According to DFT (PBEsol), MnVSb2 in P-3m1 has a formation energy of 0.01 eV/atom.